{"formula": "PdLaGe2Si", "sg": "I4mm", "case": "(100)-oriented surface, 6.7 Å thick", "xc": "HSE06 hybrid DFT", "workfunction [eV]": 3.94}
{"formula": "Mo6V", "sg": "R-3m", "case": "(10-11)-oriented surface, 11.2 Å thick", "xc": "DFT-LDA", "workfunction [eV]": 4.35}
{"formula": "CoPdNi", "sg": "C2/m", "case": "(100) surface, 10.6 Å film", "xc": "HISS", "total magnetic moment per atom [μB per atom]": 1.15}
{"formula": "AuScBaSe3", "sg": "P2_1/m", "case": "(010)-oriented surface, 4.1 Å thick", "xc": "TASK", "electron affinity [eV]": 2.79}
{"formula": "Ir4LaGe6", "case": "(001)-oriented slab, around 9 Å in thickness, indices relative to the ordered structure's axes", "xc": "GGA-PBEsol", "a-axis lattice constant [Å]": 6.653, "avg. NN distance rNN [Å]": 2.496, "thickness between the outermost atoms [Å]": 8.325}
{"formula": "Sc3Au2Ga4", "sg": "C2/m", "case": "Zn substituting for Ga (next to 1 Au and 2 Ga), 1 in 16", "xc": "r2SCAN+rVV10", "DOS within ~0.4 eV of EF [states/eV per atom]": 0.442}
{"formula": "Al4CuAu3La2", "sg": "P-4m2", "xc": "r2SCAN meta-GGA", "volume per atom [Å³/atom]": 20.3}
{"formula": "HfTiCN", "sg": "Pmm2", "case": "neutral Hf on the Ti site (Hf_Ti) (next to 4 C and 2 N), 32-atom supercell, elemental reference states", "xc": "GGA-PBEsol", "E_f [eV]": -0.20}
{"formula": "Au6CaGe2", "sg": "P4/mmm", "case": "neutral Au vacancy (V_Au) (12-fold site), supercell of 36 atoms", "xc": "GGA-PBEsol", "DOS within ~0.4 eV of EF [states/eV per atom]": 0.312}
{"formula": "RhAsTe", "sg": "P2_1/c", "case": "(010)-oriented surface, 6.2 Å thick", "xc": "HSE06 hybrid DFT", "remark": "doubtful: this k-mesh is coarse for a metal", "electron affinity [eV]": 4.39}
{"formula": "CaMg2La", "sg": "Fm-3m", "case": "neutral Mg vacancy, 32-atom cell, from the pure elements", "xc": "HSE06 hybrid DFT", "remark": "doubtful: it includes the strain energy of another functional's geometry", "E_f [eV]": 1.13}
{"formula": "manganese monogermanide", "sg": "P6/mmm", "case": "(10-10)-oriented surface, 15.9 Å thick", "xc": "optB86b-vdW", "DOS within ~0.2 eV of EF [states/eV per atom]": 0.615, "spin polarization P close to the Fermi level [%]": -4.79, "maximum site-projected spin moment [Bohr magnetons]": 2.335}